Simulation summary

[r²SCAN] LaCmO2Cl2 (P4mm): electron occupation of the 5d subshell per lanthanum atom = 1.2, occupied La 5d band centre relative to the VBM = -2.53 eV, electron occupation of the 4f subshell per lanthanum atom = 0.2, occupied La 4f band centre relative to the VBM = -1.55 eV, occupation number n_6d per Cm atom = 1.2, ε_6d − E_VBM (Cm, occupied states) = -2.49 eV
[r2SCAN+rVV10] Mg(ClO₄)₂·4H₂O (C2/m): electron occupation of the 1s subshell per hydrogen atom = 0.3, occupied H 1s band centre relative to the VBM = -6.61 eV, electron occupation of the 3p subshell per chlorine atom = 1.4, occupied Cl 3p band centre relative to the VBM = -7.24 eV, electron occupation of the 2p subshell per oxygen atom = 4.9, occupied O 2p band centre relative to the VBM = -2.89 eV
[r2SCAN+rVV10] ordered AgI₀.₂₅Cl₀.₇₅ (I4̄2m): electron occupation of the 4d subshell per silver atom = 9.9, occupied Ag 4d band centre relative to the VBM = -2.36 eV, electron occupation of the 5p subshell per iodine atom = 5.4, occupied I 5p band centre relative to the VBM = -2.32 eV, electron occupation of the 3p subshell per chlorine atom = 5.6, occupied Cl 3p band centre relative to the VBM = -3.49 eV
[r2SCAN+U] Na₂Co(PO₄)F (Pbcn): electron occupation of the 3d subshell per cobalt atom = 7.2, occupied Co 3d band centre relative to the VBM = -2.25 eV, electron occupation of the 3p subshell per phosphorus atom = 1.1, occupied P 3p band centre relative to the VBM = -5.31 eV, electron occupation of the 2p subshell per oxygen atom = 5.1, occupied O 2p band centre relative to the VBM = -3.11 eV